Simulation summary

At the r2SCAN meta-GGA level, a dilute Zn solute in Cu7Ag in Fm-3m (remark: it replaces Ag; with a chemical potential of 0.0 eV for the replaced atom) shows a solution energy E_sol (elemental solute reference) of -0.83 eV.

At the r2SCAN meta-GGA level, dilute Zr_{Fe} in CuAl2-type Fe₂B (remark: with a chemical potential of -0.19 eV for the replaced atom) shows a solution energy E_sol (elemental solute reference) of 1.26 eV.

At the r2SCAN meta-GGA level, a dilute Cr dopant in NiPt₃Si₄ in P2₁/m (remark: it replaces Pt; with a chemical potential of -1.3 eV for the replaced atom) shows a solution energy E_sol (elemental solute reference) of -0.52 eV.

According to r2SCAN meta-GGA, a dilute Ti solute on Mo's site in Mo2C in Pbcn (remark: with a chemical potential of -0.08 eV for the replaced atom) has a solution energy E_sol (elemental solute reference) of -1.58 eV.

According to r2SCAN meta-GGA, a dilute P dopant in FePd₂Se₂ in Ibam (remark: it replaces Se; with a chemical potential of -0.63 eV for the replaced atom) has a solution energy E_sol (elemental solute reference) of -0.86 eV.

According to r2SCAN meta-GGA, a dilute Mg solute in CaPtAl in Pnma (remark: it replaces Al; with a chemical potential of -0.78 eV for the replaced atom) has a solution energy E_sol (elemental solute reference) of -0.27 eV.

At the r2SCAN meta-GGA level, a dilute Ga dopant in Cu2Sb-type MnAlGe in P4/nmm (remark: it replaces Al; with a chemical potential of -0.34 eV for the replaced atom) shows a solution energy E_sol (elemental solute reference) of -0.03 eV.

At the r2SCAN meta-GGA level, a dilute Zn dopant in Ni₃B in Pnma (remark: it replaces Ni; with a chemical potential of -0.1 eV for the replaced atom) shows a solution energy E_sol (elemental solute reference) of -0.03 eV.

At the r2SCAN meta-GGA level, a dilute Fe dopant in Sr₂RhO₄ in I4/mmm (remark: it replaces Rh; with a chemical potential of -1.28 eV for the replaced atom) shows a solution energy E_sol (elemental solute reference) of -3.60 eV.

According to r2SCAN meta-GGA, a dilute Cr solute in L12 Ni3Pt in Pm-3m (remark: it replaces Ni; with a chemical potential of -0.05 eV for the replaced atom) has a solution energy E_sol (elemental solute reference) of -0.15 eV.

According to r2SCAN meta-GGA, dilute Ti_{Mo} in WC-type MoN (remark: with a chemical potential of 0.0 eV for the replaced atom) has a solution energy E_sol (elemental solute reference) of -3.58 eV.

According to r2SCAN meta-GGA, a dilute Ti dopant in Sn₃Ge in P-4m2 (remark: it replaces Sn; with a chemical potential of 0.0 eV for the replaced atom) has a solution energy E_sol (elemental solute reference) of 1.16 eV.

According to r2SCAN meta-GGA, a dilute As solute in Cu2GeS3 in Imm2 (remark: it replaces S; with a chemical potential of -0.6 eV for the replaced atom) has a solution energy E_sol (elemental solute reference) of 0.02 eV.

According to r2SCAN meta-GGA, a dilute Ir dopant in NiPtSi₂ in P2₁/m (remark: it replaces Ni; with a chemical potential of -0.9 eV for the replaced atom) has a solution energy E_sol (elemental solute reference) of -1.65 eV.

According to r2SCAN meta-GGA, a dilute As dopant in SrCuSn₂ in Cmcm (remark: it replaces Sn; with a chemical potential of -0.27 eV for the replaced atom) has a solution energy E_sol (elemental solute reference) of -0.64 eV.

According to r²SCAN+rVV10, a dilute Ti dopant in antiperovskite Ba₃SnO (remark: it replaces Ba; with a chemical potential of -0.97 eV for the replaced atom) has a solution energy E_sol (elemental solute reference) of 0.95 eV.

According to r2SCAN meta-GGA, a dilute Nb solute in Mo in Im-3m (remark: it replaces Mo) has a solution energy E_sol (elemental solute reference) of -0.44 eV, a solution energy E_sol at solute saturation of -0.02 eV, a volume change of 2.0 Å³ per solute atom and a binding energy Eb of the most strongly bound adjacent solute–vacancy pair of -0.03 eV.

According to r2SCAN meta-GGA, dilute B_{Si} in LaRh₃Si₂ in Imma (remark: with a chemical potential of -2.19 eV for the replaced atom) has a solution energy E_sol (elemental solute reference) of -0.49 eV.

According to r2SCAN meta-GGA, a dilute Ge dopant in Ti₅Si₃ in P6₃/mcm (remark: it replaces Si; with a chemical potential of -2.13 eV for the replaced atom) has a solution energy E_sol (elemental solute reference) of -1.98 eV.

According to r2SCAN meta-GGA, a dilute P dopant in Ni₇PtSi₈ in P-1 (remark: it replaces Si; with a chemical potential of -0.31 eV for the replaced atom) has a solution energy E_sol (elemental solute reference) of -0.12 eV.

At the r2SCAN meta-GGA level, a dilute Al dopant in ε-Fe2N-type W₂C (remark: it replaces W; with a chemical potential of 0.0 eV for the replaced atom) shows a solution energy E_sol (elemental solute reference) of 0.10 eV.

At the r2SCAN meta-GGA level, a dilute W dopant in ScNiSn in P-62m (remark: it replaces Sc; with a chemical potential of -1.41 eV for the replaced atom) shows a solution energy E_sol (elemental solute reference) of 1.61 eV.

According to r2SCAN meta-GGA, a dilute Cu solute in La2BiO2 in I4/mmm (remark: it replaces Bi; with a chemical potential of -1.52 eV for the replaced atom) has a solution energy E_sol (elemental solute reference) of 0.65 eV.

According to r2SCAN meta-GGA, a dilute Ir dopant in MnP-type NiSi (remark: it replaces Ni; with a chemical potential of -0.85 eV for the replaced atom) has a solution energy E_sol (elemental solute reference) of -1.41 eV.